crystal  symmetry  theory  remark  highest Γ-point phonon frequency [1/cm]
LiTaOsSn  #216  optB88-vdW  without LO-TO splitting  398